First-principles data

Crystal, Case, Theory, Remark, Reaction energy of the ligand's uptake [eV]
α-AlF3(11-20) slab, "reaction Al(CO)* + CO(g) → Al(CO)2* at a top Al atom (originally bonded to 5 F), 1.39 nm² surface cell", HSE06-D3(BJ)//r²SCAN+rVV10, not checked against measurements; a state may be metastable, 0.20
"F-covered monoclinic HfO2(-111), 18.3 F atoms/nm²", "reaction Hf* + CO(g) → Hf(CO)* at a top Hf atom (originally bonded to 6 F; already out on the surface, 6.3 Å from its lattice site), rebuilt surface, 1.31 nm² simulation cell", r²SCAN+rVV10, "not checked against measurements; a state may be metastable; the surface has many rebuilt forms, and lower ones may exist; the surface is metastable, as it has a lower form", -0.64
GaF3(01-12) surface at its five-coordinated site, "reaction Ga(tfac)2* + F* + Htfac(g) → Ga(tfac)3* + HF(g) (tfac = trifluoroacetylacetonate) at a top Ga atom (originally bonded to 5 F), 2.01 nm² surface cell", r²SCAN+rVV10, not checked against measurements; a state may be metastable, 1.02